Simulation summary

Formula  Symmetry  Functional  r2SCAN band gap before spin-orbit correction [eV]
Cl5 Cs1 In4  C2/m, no. 12  DFT-r2SCAN  2.16
Ba1 Ge1 O5 Ti1  C2/c, no. 15  DFT-r2SCAN  3.10